Computed values

With r2SCAN, we obtain for RaN<sub>2</sub> (C2/c, #15) (+0.75% isotropic strain within the (010) plane) a lattice constant a of 7.408 Å, a lattice constant b of 4.491 Å, a lattice constant c of 7.595 Å, a density of 6.914 g/cm³, a mean distance to the nearest neighbour of 1.733 Å and a shortest distance from Ra to its first shell of neighbours of 2.740 Å.
With HSE06, we obtain for KRb5Au2Br4 (C2/m) a lattice constant a of 8.546 Å, a lattice constant b of 14.85 Å, a lattice constant c of 8.545 Å, a density of 3.839 g/cm³, a mean distance to the nearest neighbour of 3.445 Å and a β of the conventional cell of 109.7 °.
With HSE06+D3, we obtain for C10H6S2 (P-1) a lattice constant a of 5.798 Å, a lattice constant b of 7.773 Å, a lattice constant c of 9.578 Å, a density of 1.508 g/cm³, a mean distance to the nearest neighbour of 1.220 Å and a shortest distance from S to its first shell of neighbours of 1.718 Å.
Calculations on Ta<sub>2</sub>Ni<sub>7</sub> (C2/m, #12) with r2SCAN yield a lattice constant a of 4.529 Å, a lattice constant b of 8.001 Å, a lattice constant c of 6.154 Å, a density of 12.05 g/cm³, a mean distance to the nearest neighbour of 2.378 Å and a β of the conventional cell of 107.3 °.
Calculations on stannite-type Cu<sub>2</sub>HgSnSe<sub>4</sub> (+1% isotropic strain within the (001) plane) with r2SCAN yield a lattice constant a of 5.927 Å, a lattice constant c of 11.33 Å, a density of 6.362 g/cm³, a mean distance to the nearest neighbour of 2.481 Å, a shortest distance from Cu to its first shell of neighbours of 2.426 Å and a longest distance from Cu to its first shell of neighbours of 2.426 Å. As measured, unstrained Cu2HgSnSe4 (stannite, I-42m) has a density of 6.531 g/cm³ (300 K, X-ray). As measured, unstrained Cu2HgSnSe4 (tetragonal, I-42m) has a = 5.829, c = 11.418 Å (XRD).
Calculations on CdMg<sub>3</sub>Se<sub>2</sub>Te<sub>2</sub> (R3m, #160) (under 2 GPa pressure) with r2SCAN yield a lattice constant a of 4.354 Å, a lattice constant c of 42.65 Å, a density of 4.257 g/cm³, a mean distance to the nearest neighbour of 2.618 Å and a mean distance from the Mg site to its 4 nearest neighbours of 2.663 Å.
Calculations on TiMoSi<sub>6</sub>C<sub>8</sub> (R3m, #160) (under 15 GPa pressure) with r2SCAN yield a lattice constant a of 3.045 Å, a lattice constant c of 61.75 Å, a density of 4.102 g/cm³, a mean distance to the nearest neighbour of 1.868 Å, a shortest distance from Ti to its first shell of neighbours of 1.944 Å and a longest distance from Ti to its first shell of neighbours of 2.055 Å.
Calculations on TiFeAs (P-62m, #189) with PBEsol yield a lattice constant a of 6.091 Å, a lattice constant c of 3.673 Å, a density of 7.540 g/cm³ and a mean distance to the nearest neighbour of 2.427 Å.
With r2SCAN, we obtain for CoNiGe<sub>2</sub> (P2<sub>1</sub>/m, #11) a lattice constant a of 4.793 Å, a lattice constant b of 3.216 Å, a lattice constant c of 6.593 Å, a density of 8.590 g/cm³, a mean distance to the nearest neighbour of 2.364 Å and a β of the conventional cell of 90.34 °.
With HSE06+D3, we obtain for C2H8INOGe (P-1) (at 4.5 GPa) a lattice constant a of 5.944 Å, a lattice constant b of 5.814 Å, a lattice constant c of 8.532 Å, a density of 3.132 g/cm³, a mean distance to the nearest neighbour of 1.334 Å and a mean distance from the I site to its 2 nearest neighbours of 2.687 Å.
With r²SCAN+rVV10, we obtain for GeSc<sub>4</sub>Se<sub>7</sub> (P-3m1, #164) (+2.25% uniaxial strain parallel to [11-20]) a lattice constant a of 3.888 Å, a lattice constant c of 21.93 Å, a density of 4.597 g/cm³, a mean distance to the nearest neighbour of 2.669 Å, a shortest distance from Se to its first shell of neighbours of 2.603 Å and a longest distance from Se to its first shell of neighbours of 2.891 Å.
Calculations on Sn<sub>2</sub>ZrS<sub>4</sub>Te<sub>2</sub> (P-3m1, #164) (under 2 GPa pressure) with r²SCAN+rVV10 yield a lattice constant a of 3.756 Å, a lattice constant c of 18.09 Å, a density of 5.350 g/cm³, a mean distance to the nearest neighbour of 2.656 Å, a shortest distance from S to its first shell of neighbours of 2.584 Å and a longest distance from S to its first shell of neighbours of 2.599 Å.
With HSE06, we obtain for K<sub>3</sub>TeO<sub>3</sub>F<sub>3</sub> (R3, #146) (-1.5% isotropic strain within the (0001) plane) a lattice constant a of 6.197 Å, a lattice constant c of 15.64 Å, a density of 3.350 g/cm³, a mean distance to the nearest neighbour of 2.137 Å, a shortest distance from F to its first shell of neighbours of 2.013 Å and a longest distance from F to its first shell of neighbours of 2.013 Å.
Calculations on CaCoGe (P4/nmm, #129) (under 3 GPa pressure) with r2SCAN yield a lattice constant a of 3.999 Å, a lattice constant c of 6.707 Å, a density of 5.316 g/cm³, a mean distance to the nearest neighbour of 2.560 Å, a shortest distance from Ge to its first shell of neighbours of 2.365 Å and a longest distance from Ge to its first shell of neighbours of 2.365 Å.
Calculations on K2InBiCl6 (R3) with HSE06 yield a lattice constant a of 7.727 Å, a lattice constant c of 20.26 Å, a density of 2.923 g/cm³ and a mean distance to the nearest neighbour of 2.850 Å.
Calculations on ZrSn<sub>2</sub>PtSe<sub>8</sub> (P2/m, #10) with HSE06+D3 yield a lattice constant a of 6.314 Å, a lattice constant b of 7.459 Å, a lattice constant c of 6.566 Å, a density of 6.205 g/cm³, a mean distance to the nearest neighbour of 2.586 Å and a β of the conventional cell of 90.69 °.